Calculated properties

S at the coincidence interface of Ru(0001) with O-terminated α-quartz SiO2(0001), most stable site, one solute atom per 0.82 nm², matched at 13:4 surface cells, rotated by 13.9°, SiO2 strained by -0.9% and -0.9% by DFT-r2SCAN (remark: an idealized interface, with no sites tried inside the SiO2) → closest S-Ru separation at the solute atom 2.33 Å, closest S-O separation at the solute atom 3.15 Å, Bader charge on the S solute atom -0.54 e, sulfur solute atomic volume from Voronoi analysis 15.6 Å3